Simulation summary

Mg4Ta2Pd3Pt3 in P4/mmm by DFT-r2SCAN → lattice constant a 4.149 Å, lattice constant c 10.97 Å, calculated density 11.99 g cm⁻³, average nearest-neighbor distance 2.742 Å
KFeSe2 in C2/c, (001) plane strained biaxially by +0.75% by DFT-r2SCAN → net magnetization 0.00 Bohr magnetons per atom